DFT results

Calculations on the reaction Sn (second layer) + Si (top layer) → Sn (top layer) + Si (second layer) (direct exchange between the top two layers; the two bonded atoms swap places directly, with no adatom or vacancy to help) on H-terminated Si(001)-(2×1) under +1.5% in-plane strain (surface cell area 2.44 nm²) with transition-state theory on r²SCAN+rVV10 (remark: not checked against measurements) yield a log10(k/s⁻¹) at 400 °C of -7.7, a log10(k/s⁻¹) at 600 °C of -2.6, a log10(k/s⁻¹) at 800 °C of 0.6 and a log10(k/s⁻¹) at 1000 °C of 2.7.
With transition-state theory on rev-vdW-DF2//r²SCAN+rVV10, we obtain for the reaction Ge2H6(g) → GeH3* + GeH3* (dissociative adsorption) at the two atoms of one dimer (bare Ge and bare Ge) on Si$_{0.5}$Ge$_{0.5}$(001) 2×1 surface with spectator H adatoms away from the reaction site, its in-plane lattice fixed to that of Si (−2.0% strain) (surface cell area 2.36 nm²) (remark: r2SCAN+rVV10 missed its lab check on barriers; one random arrangement of the alloy) a log10 of the surface reaction rate constant in s⁻¹, starting from the adsorbed state, at 800 °C of 7.9 and a log10 of the surface reaction rate constant in s⁻¹, starting from the adsorbed state, at 1000 °C of 8.6.
Calculations on the etch step (*O)3Si(OH) + H2O(g) + H2O(g) → (*O)2Si(OH)2 + *OH + H2O(g) (H2O breaking the Si-O back bond, with a second H2O as the proton's relay) on OH-terminated a-SiO$_2$, 4.1 OH/nm² (at one SiO₄ unit with initial-state Si–O distances of 1.59, 1.61, 1.64 and 1.65 Å, lateral cell area 1.45 nm²) with transition-state theory on ωB97M-V//r²SCAN+rVV10 (remark: r2SCAN+rVV10 missed its lab check on barriers; a higher saddle may lie on the way; one patch of a glass that a learned potential made; one site of one small amorphous model; the surface is metastable, as it has a lower form) yield a log10 of the surface reaction rate constant in s⁻¹ at 25 °C, from the adsorbed state of -11.0, a log10 of the surface reaction rate constant in s⁻¹ at 250 °C, from the adsorbed state of -1.5 and a log10 of the surface reaction rate constant in s⁻¹ at 600 °C, from the adsorbed state of 3.5.
With transition-state theory on ωB97M-V//r²SCAN+rVV10 with a CCSD(T) cluster correction, we obtain for the reaction Si-H* + SiCl4 → Si-SiCl3* + HCl (ligand exchange on a hydrogen-ended surface) on H-passivated Si(100)-(2×1), each dimer atom bonded to one H (surface cell area 1.18 nm²) (remark: not checked against measurements) a log10 of the surface reaction rate constant in s⁻¹, starting from the adsorbed state, at 300 °C of -6.3 and a log10 of the surface reaction rate constant in s⁻¹, starting from the adsorbed state, at 400 °C of -3.4.
With transition-state theory on rev-vdW-DF2//r²SCAN+rVV10, we obtain for the reaction Mg(C5H5)2(g) + H* → MgC5H5* + C5H6(g) (exchange with a surface group; the molecule's C atom bonds to the surface group's H atom, and the rest of the molecule stays on the surface) at a surface P atom on H-covered In$_{0.5}$Ga$_{0.5}$P(001), 2×2 reconstructed (one H atom per surface dimer, 1.28 nm² supercell) (remark: not checked against measurements; one random arrangement of the alloy; the products lie above the transition state) a log10 of the surface reaction rate constant in s⁻¹, starting from the adsorbed state, at 400 °C of 8.6, a log10 of the surface reaction rate constant in s⁻¹, starting from the adsorbed state, at 550 °C of 9.3 and a log10 of the surface reaction rate constant in s⁻¹, starting from the adsorbed state, at 700 °C of 9.9.
With transition-state theory on rev-vdW-DF2//r²SCAN+rVV10, we obtain for the reaction O-H* + O-HfCl3* → (O)2HfCl2* + HCl (later ligand exchange; following O-H* + HfCl4 → O-HfCl3* + HCl; the grafted Hf is bonded to two O and one OH of the surface; one surface proton has also moved) on hydroxylated (001) surface of monoclinic HfO$_2$, bearing 7.6 bridging OH groups per square nanometre (surface cell area 1.06 nm²) (remark: r2SCAN+rVV10 missed its lab check on barriers; may be largely strain; the products lie above the transition state; the saddle may be that of another motion) a log10(k/s⁻¹) at 100 °C of -3.3, a log10(k/s⁻¹) at 200 °C of 0.3, a log10(k/s⁻¹) at 300 °C of 2.7 and a log10(k/s⁻¹) at 400 °C of 4.3.
Calculations on the etch step (*N)2SnF2 + HCl(g) → (*N)SnClF2 + *NH (HCl breaking the Sn-N back bond; once the site has reacted with 1 HF; Sn in place of the reacting Si atom; the site also has a dative bond to *NH2) on β-Si$_3$N$_4$(0001) with a mixed termination of 6.0 NH$_2$ nm⁻² and 6.0 NH nm⁻² (1.50 nm² supercell) with transition-state theory on HSE06-D3(BJ)//r²SCAN+rVV10 (remark: r2SCAN+rVV10 missed its lab check on barriers; a higher saddle may lie on the way; a lower adsorbed state, with the proton already passed, may exist; a proton is already shared or passed in the adsorbed state) yield a log10 k (k in s⁻¹, reaction from the adsorbed state, 25 °C) of -36.3, a log10 k (k in s⁻¹, reaction from the adsorbed state, 250 °C) of -15.3 and a log10 k (k in s⁻¹, reaction from the adsorbed state, 600 °C) of -4.1.
Calculations on the reaction NH3(g) → NH2* + H* (dissociative adsorption; NH2 goes to the Al rest atom and H to the Al adatom) at an adatom and the nearest rest atom (bare Al and bare Al) on clean AlN(0001) (2×2) Al-adatom surface (1.00 nm² surface cell) with transition-state theory on r²SCAN+rVV10 (remark: this method missed its lab check on barriers) yield a base-10 logarithm of the forward reaction rate constant (s⁻¹) from the adsorbed complex at 1100 °C of 10.0, a base-10 logarithm of the forward reaction rate constant (s⁻¹) from the adsorbed complex at 1350 °C of 10.5 and a base-10 logarithm of the forward reaction rate constant (s⁻¹) from the adsorbed complex at 1600 °C of 10.9.
With transition-state theory on HSE06-D3(BJ)//r²SCAN+rVV10, we obtain for the reaction BH3(g) → BH2* + H* (dissociative adsorption) at the two atoms of one dimer (bare Ge and bare Ge) on adsorbate-free Ge(001)-(2×1) strained biaxially by −1.5% in the surface plane (surface cell area 2.48 nm²) (remark: r2SCAN+rVV10 missed its lab check on barriers) a log10 of the surface reaction rate constant in s⁻¹, starting from the adsorbed state, at 300 °C of 12.0 and a log10 of the surface reaction rate constant in s⁻¹, starting from the adsorbed state, at 400 °C of 12.2.
With transition-state theory on r²SCAN+rVV10, we obtain for the reaction BH3(g) + H* → BH2* + H2(g) (exchange with a surface group; the two bonds swap partners) at a surface Si atom on Si(001)-(2×1):H with a single C atom directly beneath the reaction site (surface cell area 2.36 nm²) (remark: not checked against measurements; a barrierless path may exist; a higher saddle may lie on the way; the saddle covers only a later part of the step; the saddle may be that of another motion) a log10 k (s⁻¹) for barrier crossing from the initial state of the path, 400 °C of 12.0.
Calculations on the ligand transfer O* + NbF5 → O-NbF4* + F*, which hands F to a top Al atom (originally bonded to 3 O) on bare α-Al2O3(0001) (1.37 nm² cell) with transition-state theory on ωB97M-V//r²SCAN+rVV10 (remark: not checked against measurements; a higher saddle may lie on the way) yield a log10 of the surface reaction rate constant in s⁻¹ at 150 °C, from the adsorbed state of 11.8 and a log10 of the surface reaction rate constant in s⁻¹ at 250 °C, from the adsorbed state of 12.1.
With transition-state theory on rev-vdW-DF2//r²SCAN+rVV10, we obtain for the reaction Si (adatom) + In (top layer) → Si (top layer) + In (adatom) (an adatom's exchange into the top layer) on clean (110) face of InP (surface cell area 1.47 nm²) (remark: not checked against measurements) a log10(k/s⁻¹) at 400 °C of 10.9, a log10(k/s⁻¹) at 550 °C of 11.2 and a log10(k/s⁻¹) at 700 °C of 11.4.
With transition-state theory on r²SCAN+rVV10, we obtain for the ligand transfer O* + NbF5 → O-NbF4* + F*, which hands F to a top Cu atom (originally bonded to 1 O) on bare Cu2O(111) (1.24 nm² cell) (remark: not checked against measurements; a higher saddle may lie on the way; a ligand has nearly transferred in the adsorbed state; a lower path may exist; a spin crossing wasn't calculated; a surface atom is also pulled from its site; an electron probably moves on adsorption; its electronic state is in doubt; much of the barrier may be the way back from a partly reacted state; other bonds change too; the surface has already gained unpaired spins) a log10 of the surface reaction rate constant in s⁻¹ at 150 °C, from the adsorbed state of 4.0, a log10 of the surface reaction rate constant in s⁻¹ at 250 °C, from the adsorbed state of 5.9 and a log10 of the surface reaction rate constant in s⁻¹ at 350 °C, from the adsorbed state of 7.2.